Crystal & Symmetry & Case & Method & Remark & Result & observed \\
\hline
TiF₂Cl₂ & Cmmm, orthorhombic & - & r2SCAN+D3(BJ)-ATM & - & volume 22.7 Å³ per atom & - \\
Fe₄Pt₄Ni₃Pd & P1, triclinic & - & EAM (force field) & - & bulk modulus 191 GPa & - \\
TiV₃O₈ & C2/m, monoclinic & - & DFT-PBEsol & - & mean distance from V to its 6 nearest neighbours 1.911 Å & - \\
NaScSTe & R3m, rhombohedral & - & PET-OMAD-S (machine-learned potential) & - & lowest optical phonon at the zone centre (negative if imaginary) 119.3 cm⁻¹ & - \\
WSiC2 & P3m1 & - & DFT-PBE & - & formation energy 0.28 eV per atom & - \\
CsCl-type HfCo & - & (110) surface plane, 13.2 Å film & DFT-PBE & not the ground state & density of states within about 0.2 eV of the Fermi level 0.618 states/eV per atom; spin polarisation near the Fermi level 29.63 %; largest spin moment on one atom 1.052 μB & - \\
BaTiO₃ & Amm2, orthorhombic & neutral O self-interstitial, 30-atom cell, from the pure elements & DFT-PBE & - & formation energy 1.59 eV & - \\
Pb3SnSeTe3 & P4/mmm & In substituting for Pb (next to 1 Se and 5 Te), 1 in 12 & DFT-PBE & - & lattice constant a 4.545 Å; lattice constant c 12.84 Å; mean distance from the doped site to its 6 nearest neighbours 3.194 Å; change in volume per atom -0.590 % & - \\
K₂SbNbO₆ & Pmm2, orthorhombic & neutral vacancy on the Sb sublattice, 40-atom cell & DFT-PBEsol & - & net spin moment of the cell 5 μB; largest spin moment on one atom 0.512 μB & - \\
monoclinic HfO₂ & P2₁/c, monoclinic & (010) surface plane, 10.3 Å film & HSE06@PBE & - & ionization energy 4.85 eV & - \\
Na₅Cd₂As₃ & I4/mmm, tetragonal & Ba-on-Na substitution (11-fold site), 20% Ba & WC & - & density of states within about 0.4 eV of the Fermi level 0.268 states/eV per atom & - \\
RuNiAl₂ & P4/mmm, tetragonal & (110) surface plane, 4.2 Å film & DFT-PBEsol & - & work function 4.85 eV & - \\
Sr₂HfNbO₆ & P2₁/c, monoclinic & - & SevenNet-0 (machine-learned potential) & - & formation energy -3.07 eV per atom & - \\
ScAlO3 & R32 & Ge substituting for Al, 1 in 8 & DFT (LDA) & doubtful: it includes the strain energy of another functional's geometry & substitution energy 5.50 eV & - \\
Cs3KCl4 & Im-3m & - & DFT (LDA) & - & hole mass (harmonic mean over directions) 1.036 m_e; shear modulus (Hill average) 14.38 GPa; Young's modulus (Hill average) 36.31 GPa; highest zone-centre vibration of the computed cell 148.6 cm⁻¹; Poisson's ratio (Hill average) 0.263; longitudinal speed of sound in a polycrystal 3.330 km/s & - \\
PtNiSi₂ & Pm, monoclinic & - & RPBE & - & formation energy -0.52 eV per atom & - \\
cubic ZnS & - & - & GLLB-SC & - & calculated band gap 3.74 eV & band gap = 3.7 eV (zinc blende) \\
Ti₂CN & P4/mmm, tetragonal & - & DFT-PBEsol & - & volume 9.6 Å³ per atom & - \\
PbSnSe₂ & R3̄m, rhombohedral & (112̄0) surface plane, 13.0 Å film & SevenNet-l3i5 (machine-learned potential) & - & surface energy 0.22 J/m² & - \\
SiGeO4 & Pnc2 & Ga substituting for Ge, 1 in 4 & revPBE+D3(BJ) & doubtful: it includes the strain energy of another functional's geometry & substitution energy 0.92 eV & - \\
InAlO3 & R32 & neutral In vacancy, 40-atom cell, from the pure elements & SevenNet-0 (machine-learned potential) & - & formation energy 6.57 eV & - \\
In₂SeS & Pmn2₁, orthorhombic & (100) surface plane, 8.1 Å film & DFT-PBEsol & - & surface energy 0.26 J/m² & - \\
SnSe & - & (110) film, about 11 Å thick, with S for the outermost Se & DFT (LDA) & doubtful: the k-mesh, or the interpolation on it, may be too coarse & work function 4.32 eV & - \\
bulk Janus 3R-MoSSe & - & atomically thin sheet, 2 layers & r2SCAN+D3(BJ) & - & mean distance to the nearest neighbour 2.446 Å; height between the outermost atoms 9.573 Å; mean spacing of the layers 6.362 Å & - \\
wurtzite MgO & P6₃mc, hexagonal & (101̄0) surface plane, 5.7 Å film & DFT-HSE06 & - & calculated band gap 4.40 eV & bulk MgO (rocksalt, Fm-3m): band gap = 7.5 eV (direct) \\
NaCuO₂ & C2/m, monoclinic & Mg-on-Na substitution, 1 in 12 & PET-OMAD-S (machine-learned potential) & - & substitution energy -2.21 eV & - \\
Cu3Au-type ScPt₃ & - & (111) surface plane, 6.9 Å film & AM05 & doubtful: it includes the strain energy of another functional's geometry & surface energy 2.23 J/m² & - \\
GeBi2Te4 & R3m & sheet, 1 layer & rev-vdW-DF2 & doubtful & electron affinity 5.04 eV & - \\
Mg₂ZnO₃ & P3̄m1, trigonal & neutral vacancy on the O sublattice (next to 6 Mg), under +1.2% of biaxial strain in the (0001) plane ({111} on the underlying cubic axes), 24-atom cell & DFT (LDA) & - & mean outward shift of the defect site's first shell of neighbours 0.017 Å; largest shift of a host atom 0.017 Å & - \\
orthorhombic NaO₄Cl & Cmcm, orthorhombic & (001) surface plane, 14.2 Å film & DFT-PBEsol & - & ionization energy 7.62 eV & - \\
InGaSe2 & P3m1 & sheet, 2 layers & PBE+D3 & - & ionization energy 5.68 eV & - \\
Co2NiSi6 & P-3m1 & - & DFT-PBEsol & - & density of states within about 0.4 eV of the Fermi level 0.231 states/eV per atom & - \\